Simulation summary

transition-state theory on CCSD(T)//PBE0-D3(BJ) run on gas-phase reaction TaF4(NMe2) → TaHF4 + MeN=CH2 (remark: not checked against measurements; the saddle lies below the separated products) finished: log10[k∞(400 °C)/s⁻¹] = -1.4